Computed values

With rev-vdW-DF2, we obtain for the band of the O-H stretch of OH bonded to Hf and Si (one mode per cell) at the reacting site before the step Hf-O-H* + Ti(OMe)4 → Hf-O-Ti(OMe)3* + MeOH (earlier: HfCl4 binds at O-H and loses Cl as HCl, then H2O replaces the grafted group's Cl with OH, releasing HCl (three times)) on hydroxylated (101) face of α-cristobalite SiO2 with 4.9 OH nm⁻² present as single silanols (computational cell 1.6 nm² in area) a mean bond distance of the stretching bonds of 0.979 angstrom.

With r2SCAN+rVV10, we obtain for the band of the O-H stretch of OH bonded to Si (one mode per cell) at the reacting site after the step H2O(g) → OH* + H* (at the two atoms of one dimer (bare Si and bare Ge)) on clean 2×1-reconstructed Si(001) surface (computational cell 2.4 nm² in area) (remark: the product may have lower forms) a mean bond distance of the stretching bonds of 0.962 angstrom and a longitudinal interatomic force constant (Cartesian IFC) of the bond of 49.5 eV/Å².

With DFT-PBEsol, we obtain for the band of the symmetric Si-C stretch of CH3 bonded to Si (mixed with the symmetric Si-N stretch of NH bonded to two Si; 2 modes per cell) at the reacting site after the step N-H* + SiMe3(NMe2) → N-SiMe2(NMe2)* + CH4 on (0001) surface of β-Si3N4 bearing 6.0 NH2 and 6.0 NH per square nanometer (computational cell 1.5 nm² in area) (remark: the product may have lower forms) a mean bond distance of the stretching bonds of 1.876 angstrom.

Calculations on the band of the Hf-F stretch of F bonded to three Hf (mixed with the skeletal bend at Hf bonded to four F and three O; skeletal bend at Hf bonded to five F and three O; 3 modes per cell) on fluorinated monoclinic HfO2(-111), with 18.3 F per nm² (1.3 nm² cell) with rev-vdW-DF2 yield a mean bond distance of the stretching bonds of 2.225 angstrom.

With rev-vdW-DF2, we obtain for the band of the C-H stretch of CH3 bonded to Si (the higher in wavenumber of 2 such; one mode per cell) at the reacting site after the step SiMe3* → SiMe2* + Me* (earlier: SiMe3(NMe2) dissociates at its bond to NMe2) on bare Ru(0001) (1.0 nm² cell) (remark: the product may have lower forms) a mean bond distance of the stretching bonds of 1.104 angstrom.

With r2SCAN+rVV10, we obtain for the band of the Si-Cl stretch of Cl bonded to Si (mixed with the skeletal bend at Si bonded to Cl, two O and Si; the lower in wavenumber of 2 such; one mode per cell) at the reacting site after the step O-H* + O-Si(SiCl3)Cl2* → (O)2Si(SiCl3)Cl* + HCl (earlier: Si2Cl6 binds at O-H and loses Cl as HCl; SiCl3 = trichlorosilyl) on amorphous InGaZnO4 with 6.9 OH per nm² (1.2 nm² cell) (remark: one small patch, and a learned potential made the glass; the product may have lower forms) a mean bond distance of the stretching bonds of 2.114 angstrom, a longitudinal interatomic force constant (Cartesian IFC) of the bond of 9.5 eV/Å² and a band composition (share of the assigned motion) of 41 %.

Calculations on the band of the Zn-O stretch of O bonded to Hf and three Zn (mixed with the motion of the slab's own bonds; one mode per cell) at the reacting site after the step HfCl4 → HfCl3* + Cl* on clean wurtzite ZnO(10-10) (computational cell 1.3 nm² in area) with rev-vdW-DF2 (remark: the product may have lower forms) yield a mean bond distance of the stretching bonds of 2.097 angstrom.